Computed values

Compound, Symmetry, System, Theory, Remark, Result
NbS2, -, sheet, MACE-MPA-0 (machine-learned potential), -, lowest q = 0 optical phonon frequency ν_opt (minus sign if imaginary) 182.4 cm-1
BaSrZr2O6, Fm-3m, -, TPSS, doubtful, directional harmonic mean hole mass ⟨1/mh*⟩⁻¹ 1.246 m_0
Hf1 O8 Ti1 Zr2, P1, -, DFT (LDA), -, directional harmonic mean hole mass ⟨1/mh*⟩⁻¹ 2.844 m_0
Al1 Cu2 In1 O4, P2/m, -, DFT-PBE, -, conduction-band effective mass 0.54 m_0
Al1 La3 O9 Ti2, P3̄m1, "[0001], [112̄0] shear strain component = +1.5%", DFT-PBE, -, average DOS within approximately ±0.4 eV of the Fermi level 0.388 states/eV per atom; spin polarization ratio near the Fermi energy 12.51 %; maximum spin magnetic moment on a single atom 0.323 μB; energy relative to the unstrained structure 0.641 meV per atom; shearing stress 1.133 GPa
Pt2 Sn1 Zn1, F4̄3m, external pressure of 4 GPa, rev-vdW-DF2, -, lowest q = 0 optical phonon frequency ν_opt (minus sign if imaginary) 89.43 cm-1
Fe3 La1 Si2, P6/mmm, in the unit cell of LaRu₃Si₂, DFT-PBE, -, magnetization M 0.6 μ_B/atom
Al1 O8 Sc3 Zn2, R3̄m, under biaxial strain of -1% in the (0001) plane, DFT (LDA), -, calculated smallest valence-to-conduction band gap at the same k-point 3.285 eV
B2 Eu1 Ho1 Re1, Pnma, -, PBE+U, -, lattice parameter a 7.015 Å; cell parameter along the b axis 5.329 Å; unit cell dimension c 10.42 Å
B4 magnesium sulphide, -, -, AM05, -, calculated smallest valence-to-conduction band gap at the same k-point 3.431 eV
Zr5CN4, I4/m, -, AM05, doubtful: it includes the strain energy of another functional's geometry, formation energy -1.9 eV per atom
Ni3GeSi2, Pm, -, DFT (r2SCAN), -, lattice parameter a 5.707 Å; cell parameter along the b axis 3.134 Å; unit cell dimension c 7.988 Å; crystallographic density Dx 7.090 g/cm³; mean distance to the closest neighbouring atom 2.327 Å; β angle of the conventional unit cell 91.47 deg
Bi2 O6 Sr1 Ti1, R32, -, LAK, doubtful: it includes the strain energy of another functional's geometry, formation energy -2.1 eV per atom
Ag1 Cu1, P4/mmm, uniaxial strain ε = +1.5% along [001], PET-OMAD-S (machine-learned potential), -, mean atomic volume 14 Å^3/atom
In3 N7 Sc4, R3̄m, ordered R3̄m structure with 14% unlike-atom pairs, PET-OMAD-S (machine-learned potential), -, Voigt–Reuss–Hill shear modulus 124.1 GPa; isotropic Young's modulus in the Voigt–Reuss–Hill (VRH) scheme 306.0 GPa; second-order elastic constant C11 376.1 GPa; second-order elastic constant C12 105.4 GPa; second-order elastic constant C13 96.74 GPa; second-order elastic constant C33 368.4 GPa
Ir1 Ni3, Pmm2, -, DFT-PBE, -, average DOS within approximately ±0.2 eV of the Fermi level 1.708 states/eV per atom; avg. Fermi velocity vF 1.830 10⁵ m/s; spin polarization ratio near the Fermi energy -36.63 %; maximum spin magnetic moment on a single atom 0.676 μB